We ran HSE06 hybrid DFT on the V(Mg)-H(i) associate in periclase (MgO) (charge 0, spin 1/2, about C4v symmetry, nucleus: Mg with 6 O at 2.04 to 2.15 Å, 2.14 Å from the atom with the most spin, mean of 4 alike) (remark: HSE06, which gave the structure, may spread the hole too far; the isotropic part lacks core polarization) and found that its principal value of A(²⁵Mg) with the lowest magnitude is 1.66 MHz, its intermediate-magnitude principal value of the ²⁵Mg hyperfine tensor is 2.33 MHz and its magnesium-25 hyperfine interaction along the principal axis of strongest coupling is 2.38 MHz.